Calculations on Ca2BiSb2 (Immm) (+2.4% biaxial strain in the (100) plane) with rev-vdW-DF2 yield a volume of 31.9 Å³ per atom.
Calculations on AgPtTi2 (No. 123) with MS-PBEl yield a volume of 15.9 Å³ per atom.
With DFT-LDA, we obtain for GeO (No. 29) a volume of 14.6 Å³ per atom.
With PET-OMAD-S (machine-learned potential), we obtain for gamma-Rh2SrAs2 a volume of 19.3 Å³ per atom.